DFT results

Q: What does LAK with a full core hole on r2SCAN geometries give for an O atom (neighbours Ga at 1.83 Å (which has 4 O), Ga at 2.02 Å (4 O), Zn at 2.12 Å (4 O), In at 2.14 Å (5 O); 1.69 Å from the defect) at an O vacancy (charge +2; the missing O was bonded to 1 In, 1 Ga and 2 Zn; nearest metals Ga at 1.9 Å, In at 2.4 Å, Zn at 2.4 Å, Zn at 2.9 Å and Zn at 3.0 Å) in amorphous InGaZnO_x (In/Ga/Zn molar ratio 3/1/2) (broadened by 1 eV, energy scale aligned to the experimental peak of ZnO) (remark: such values missed their lab check; a learned potential made the glass; includes a lasting rearrangement of the glass)?
A: The photon energy at which the O K-edge absorption cross section first reaches 0.25 Mb is 532.56 eV, the absorption-weighted mean photon energy ⟨E⟩ at the O K edge from 528 to 548 eV is 538.91 eV, the O K-edge XAS peak position (1st of 4 peaks) is 534.2 eV, the energy position of oxygen K-edge XANES peak 2 of 4 is 535.4 eV, the O K-edge XANES peak position (peak 3 of 4) is 540.8 eV and the O K-edge XAS peak position (4th of 4 peaks) is 547.2 eV.

Task: estimate the ωB97M-V//ωB97X-D3(BJ) result for the gas-phase ion-pair formation e⁻ + ZrCl3(NHMe) → ZrCl2(NHMe)⁺ + Cl⁻ + e⁻ (remark: not checked against measurements).
Answer: Eth (thermochemical, 0 K) 8.35 eV

Q: What does PBEsol ΔSCF on r2SCAN+rVV10 geometries give for a Si atom (bonded to 3 C and Cl) of intact adsorbed SiMe3Cl on clean amorphous InGaZnO4 surface (coverage = 0.86/nm2) (remark: not checked against measurements; one small patch, and a learned potential made the glass; at best metastable, as a reacted form is lower)?
A: The Si 2p3/2 binding energy shift relative to Si bonded to 3 C and one Cl in gas-phase SiMe3Cl is 0.45 eV.

Task: estimate the DFT-r2SCAN result for Sb substituting for Si at the tetragonal WSi2(110)/Ti-terminated TiN(111) coincidence interface (area per solute 0.71 nm², supercell with 4:9 surface cells, rotation angle 0.2°, in-plane strains in TiN of 1.2% and 0.4%) (remark: not checked against measurements; an idealized interface, with no sites tried inside the TiN).
Answer: energy change on moving the solute from a substitutional site in bulk WSi2 to the most stable segregation site -0.78 eV

Task: estimate the ωB97M(2)//PBE0-D3(BJ) result for the gas-phase reaction Si3H8 → SiH(SiH3)2 + H.
Answer: bond dissociation energy at 298 K (as an enthalpy) 363.9 kJ mol⁻¹

Q: What does rev-vdW-DF2//r2SCAN+rVV10 give for SF6 adsorbed on the (0001) face of β-Si3N4 carrying 6.0 × 10¹⁴ cm⁻² NH2 and 6.0 × 10¹⁴ cm⁻² NH (adsorbed without dissociation, 0.67/nm²) (remark: not checked against measurements)?
A: The adsorbate binding energy Eb (more negative = stronger binding) is -0.19 eV.

Task: estimate the DFT-r2SCAN result for CsCl-type LiHg (space group Pm-3m) (at the r2SCAN equilibrium geometry).
Answer: mean Fermi velocity vF 13.1 ×10⁵ m/s

Task: estimate the PBEsol ΔSCF on r2SCAN+rVV10 geometries result for an F atom (bonded to C, and to Hf of the surface) of intact adsorbed CF4 on hydroxylated monoclinic HfO2(-111), with 2.3 terminal OH and 2.3 bridging OH per nm² (coverage 0.76 per nm²) (remark: its lab check passed, but had no case like this).
Answer: binding energy Eb of the fluorine 1s level with respect to the vacuum level of the surface without adsorbates (calibrated to one measured line) 694.26 eV